- the gas-phase abstraction Nb(CH3)3Cl2 + H → Nb(CH3)3Cl + HCl: transition-state theory with Eckart tunneling on ωB97M-V//ωB97X-D3(BJ) (remark: not checked against measurements) log10 k at 100 °C (high-pressure limit, k in cm³ molecule⁻¹ s⁻¹) -14.2, log10 k at 200 °C (high-pressure limit, k in cm³ molecule⁻¹ s⁻¹) -13.4, log10 k at 300 °C (high-pressure limit, k in cm³ molecule⁻¹ s⁻¹) -12.8, log10 k at 400 °C (high-pressure limit, k in cm³ molecule⁻¹ s⁻¹) -12.4
- gas-phase reaction MoOF4 + Si(NH2)4 → MoO(NH2)F3 + SiF(NH2)3, second reactant: a molecular model of an amino group; surface modeled: silicon nitride: transition-state theory with Eckart tunneling on r2SCAN-D4//ωB97X-D3(BJ) (remark: not checked against measurements; overstated, as the saddle lies below the reactants) log10 k at 100 °C (high-pressure limit, k in cm³ molecule⁻¹ s⁻¹) -14.5, log10 k at 200 °C (high-pressure limit, k in cm³ molecule⁻¹ s⁻¹) -14.6, log10 k at 300 °C (high-pressure limit, k in cm³ molecule⁻¹ s⁻¹) -14.6, log10 k at 400 °C (high-pressure limit, k in cm³ molecule⁻¹ s⁻¹) -14.6